First-principles data

A divacancy (V2) (V_Si–V_Si) in diamond cubic silicon (space group Fd3̄m) (charge -1, spin 1/2, about Cs symmetry, nucleus: Si with 3 Si at 2.37 to 2.44 Å, 4.36 Å from the atom with the most spin, mean of 2 alike) was studied in PBEsol on HSE06 geometries (remark: the ground state is unsure; may not be the lowest state of this charge; another electronic state than HSE06's; may be spin-contaminated; not the lowest state that a search found), where its Voronoi spin population of the atom equals 0.094 electrons.